DFT results

We ran r²SCAN on Er6MnAl5O18 (space group P-1, triclinic) and found that its formation enthalpy is -3.57 eV/atom.